At the r²SCAN level, orthorhombic Si2CSn (Fmm2) (+3.6% equibiaxial strain in (001), other strain components zero) shows a computed energy gap of 0.00 eV.

According to PBEsol, monoclinic Ba3NF3 (P21/m) has a computed energy gap of 1.22 eV.

According to TM, orthorhombic Mg2GaPN4 (Pmn21) (remark: doubtful: the cell isn't fully relaxed) has a V/N of 11.0 Å3/atom.

At the HSEsol level, rhombohedral Mg4Rh3Ir (R-3m) shows a computed energy gap of 0.00 eV.

At the PET-OMat-S (machine-learned potential) level, tetragonal AgCuPbSiTe4 (I-4) shows a wavenumber of the lowest-lying optical phonon at the Brillouin zone centre (negative if imaginary) of 16.01 cm^-1.

At the PET-MAD-S 1.6+D3(BJ) (machine-learned potential) level, rhombohedral InAl4P4N (R3m) (remark: without LO-TO splitting) shows a highest-frequency Γ mode without LO–TO splitting of 720 cm^-1.

At the LDA level, trigonal Be3CdZn2Te6 (P3m1) shows a computed energy gap of 1.17 eV.

At the PET-OMAD-S (machine-learned potential) level, orthorhombic ordered AlAs0.5Sb0.5 (Pmn21) (remark: without LO-TO splitting) shows a highest-frequency Γ mode without LO–TO splitting of 346 cm^-1.

At the PBEsol level, orthorhombic ordered Ba0.5Sr0.5CoGaSn2 (Amm2) shows a wavenumber of the lowest-lying optical phonon at the Brillouin zone centre (negative if imaginary) of 50.28 cm^-1.

At the HSE06 level, tetragonal VCo3Al2 (P4/mmm) (uniaxial strain ∥ [001]: +1.2%) (remark: doubtful) shows a V/N of 12.0 Å3/atom.

At the HSE06 level, rhombohedral Ca2In4SO7 (R3m) (remark: doubtful: it includes the strain energy of another functional's geometry) shows a ΔH_mix relative to CaIn2O4 (Fd-3m) and CaIn2S4 (Fd-3m) of 54.03 meV/atom.

According to PBEsol, triclinic ordered ZnGePSb0.5As0.5 (P1) has a bulk modulus B of 70 GPa.